Simulation summary

MnGeO3 (space group C2/c), (010) surface, ending in 2 O over Mn, from the bulk band edges by HSE06 → electron affinity 3.69 eV
kesterite ZnCu2GeSe4, (102) surface plane, ZnCu2GeSe4-terminated, with ZnCu2GeSe4 beneath, from the bulk band edges by r2SCAN → electron affinity 4.99 eV